r2SCAN gives LaSnGe in No. 63 a density of 6.64 g/cm³, an energy above competing phases of 20 meV/atom, a cohesive energy of 4.43 eV/atom and a states at Fermi level of 0.46 per eV per atom.